First-principles data

According to r2SCAN, CaTaNO2 (space group #99) has a formation energy from the elements of -2.61 eV atom⁻¹. According to HSE06, Zr3PdPt2Zn3In3 (space group #44) (pressurized to 20 GPa) has a calculated bandgap of 0.00 eV. According to PBEsol+SOC, Gd3CuO6 (space group #2) has a net magnetic moment μ of 2.09 μ_B/atom. According to r2SCAN+D3(BJ), InGeS3 (space group P-31m) (remark: without LO-TO splitting) has a top zone-centre optical mode of 376 cm^-1. According to PBEsol, MnPtNi4 (space group #65) has a min. optical phonon freq. at Γ (imag. as negative) of 144.2 cm^-1. At the DD-r2SCANH level, Ba2PbSnSe3S (space group #6) ([001] axis strained uniaxially by +1%) shows a calculated direct gap Eg,dir of 2.129 eV. According to PBEsol, CaAu2AgZn2 (space group #164) (ε_biax = -1% in the (0001) plane) has a DOS within ~0.2 eV of EF of 0.347 states/eV per atom and an average in-plane normal stress (+ tensile, − compressive) of -1.527 GPa. At the HISS level, Ni6In2N (space group Fm-3m) (remark: doubtful: the average over energy may be far from the value at the Fermi level itself, and can even change the other way) shows a DOS within ~0.2 eV of EF of 0.209 states/eV per atom. At the SCAN level, LiGaC (space group #216) shows a calculated bandgap of 1.28 eV. According to PBEsol, CdHg2ZnS4 (space group R3m) has a formation energy from the elements of -0.44 eV atom⁻¹. At the PET-OMAD-S+D3(BJ) (machine-learned potential) level, CuCN (space group #183) (remark: doubtful: it relaxed to a cell whose proportions differ from the given one's by over 8%) shows a V/N of 13.4 Å^3/atom. At the PBEsol level, TaCrSiC3 (space group #156) (in the unit cell of TaMoSiC3) (remark: without LO-TO splitting) shows a top zone-centre optical mode of 739 cm^-1.